| Compound | System | Functional | Remark | ΔS_rxn at 298 K and 1 bar [J/(mol K)] | Zero-point energy correction to the reaction enthalpy [kJ/mol] |
|---|---|---|---|---|---|
| insertion TaI5(g) + SiCl2(g) → Ta(SiCl2I)I4(g) | - | ωB97X-D3(BJ) | the bond is only partly broken in the product | -181.5 | 6.0 |
| gas-phase silyl group transfer between AlCl3 and SiH4 producing Al(SiH3)Cl2 and HCl | - | ωB97X-D3(BJ) | - | 27.5 | -3.8 |
| gas-phase reaction Hf(CH3)2Cp2 + cyclo[OSiH2OSiH2OSiH2] → Hf(OSiH2OSiH2OSiH2CH3)(CH3)Cp2 | second reactant: a molecular model of a siloxane ring of three Si; surface modeled: silica | ωB97X-D3(BJ) | - | -164.4 | 5.8 |
| the gas-phase reaction Si(CH3)2(N(CH3)2)2 + cyclo[OSiH2OSiH2OSiH2] → Si(CH3)2(N(CH3)2)(OSiH2OSiH2OSiH2N(CH3)2) | second reactant: a molecular model of a siloxane ring of three Si; surface modeled: silica | ωB97X-D3(BJ) | - | -166.9 | 5.7 |
| gas-phase ligand exchange between TaCl5 and SiH2I2 to form TaCl4I and SiH2ClI | - | ωB97X-D3(BJ) | - | 13.8 | 0.5 |
| the gas-phase silylation Ir(EtCp)(cod) + SiH4 → Ir(SiH3)(cod) + EtCpH | EtCpH: 1-ethylcyclopentadiene, cod: 1,5-cyclooctadiene | ωB97X-D3(BJ) | - | 68.4 | 2.6 |
| gas-phase abstraction Ru(Me-amd)2(CO)2 + H → Ru(CH3NC(CH2)NCH3)(Me-amd)(CO)2 + H2 | Me-amd: N,N'-dimethylacetamidinate | ωB97X-D3(BJ) | - | 9.4 | -9.1 |
| insertion PtCl2(CO)2(g) + SiF2(g) → Pt(SiClF2)Cl(CO)2(g) | - | ωB97X-D3(BJ) | - | -159.8 | 7.0 |
| the gas-phase oxidative addition CoCp(CO) + CH3OH → CoH(CH3O)Cp(CO) | - | ωB97X-D3(BJ) | - | -182.1 | 1.1 |
| gas-phase oxidative addition Ru(cymene) + SiH4 → RuH(cymene)(SiH3) | cymene: p-cymene | ωB97X-D3(BJ) (ωB97X-V for some structures) | - | -166.6 | 8.7 |
| gas-phase addition pathway from MoO2Cl2 + BH3 to MoH(O)(BH2O)Cl2 | - | ωB97X-D3(BJ) | - | -129.3 | 10.6 |
| gas-phase ligand exchange between Rh(CH2CHCH2)3 and Al(C2H5)3 to form Rh(CH2CHCH2)2(C2H5) and Al(CH2CHCH2)(C2H5)2 | - | ωB97X-D3(BJ) | - | 3.0 | -0.7 |
| gas-phase abstraction Ti(N(CH3)2)3Cp + H → Ti(CH3NCH2)(N(CH3)2)2Cp + H2 | - | ωB97X-D3(BJ) | - | 23.1 | -7.2 |
| Mo(CO)5 + HI → MoHI(CO)5 (gas phase, oxidative addition) | - | ωB97X-D3(BJ) | - | -138.8 | 7.3 |
| the gas-phase reaction Hf(CH3O)3Cp + SiH(OSiH3)3 → Hf(Si(OSiH3)3)(CH3O)2Cp + CH3OH | second reactant: a molecular model of a hydride; surface modeled: silica | ωB97X-D3(BJ) | - | -32.8 | 5.6 |
| the gas-phase oxidative addition Ir(acac)(cod) + H2O → IrH(acac)(cod)(OH) | acac: acetylacetonate, cod: 1,5-cyclooctadiene | ωB97X-D3(BJ) | - | -152.5 | 9.2 |